DFT results

Compound, System, Method, Remark, Result
"threefold-coordinated C atom with one dangling bond and three Si neighbours, near the interface between SiO₂ and 4H-SiC(112̄0)", "0.8 Å into the 4H-SiC from interface 1, total charge 0, reaction: C• + H2 → C-H + H", HISS + transition-state theory with a kT/h prefactor, one path at one site in one model; the same calculation in HSE06 missed its lab check, log10(kf/s⁻¹) with zero-point energy correction at 125 °C 8.8; log10(kf/s⁻¹) with zero-point energy correction at 400 °C 10.7; log10 of the ZPE-corrected reverse rate constant in s⁻¹ at 125 °C 6.5; log10 of the ZPE-corrected reverse rate constant in s⁻¹ at 400 °C 9.4
O_3≡Si• defect near the SiO₂/Si(001) interface (model 3), "3.6 Å into the amorphous SiO2 from interface 2, total charge 0, reaction: Si• + HCl → Si-Cl + H", HISS + transition-state theory with a kT/h prefactor, "one path at one site in one model; the released atom ends up bonded, not free; not checked against measurements", log10(kf/s⁻¹) with zero-point energy correction at 125 °C 6.6; log10(kf/s⁻¹) with zero-point energy correction at 400 °C 9.4